{"compound": "Ti6Sc2N", "space_group": "P-3m1", "method": "HSE03", "remark": "without LO-TO splitting", "top zone-centre optical mode [cm⁻¹]": 580}